Simulation summary

formula; symmetry; theory; shear modulus [GPa]; elastic modulus [GPa]
trigonal BiPt2Te3; P3m1, trigonal; r2SCAN+rVV10; 32; 81